* NbO7Y3 (C2221, no. 20): r²SCAN electron effective mass including polaronic renormalisation 3.8 m_0